First-principles data

When an O atom (bonded to 3 In and 1 Zn; 2.98 Å from the defect) at interstitial H (charge -1; as H on metal; nearest metals In at 1.9 Å, In at 2.0 Å, Zn at 3.3 Å, Zn at 3.3 Å and Ga at 3.3 Å) in InGaZnO4 in the amorphous phase is calculated with HSE06 on r2SCAN geometries (remark: such values missed their lab check; a learned potential made the glass; usually not the lowest form at this charge; the sign means little, as η is near 1), the quadrupole coupling C_Q of ¹⁷O is 2.52 MHz.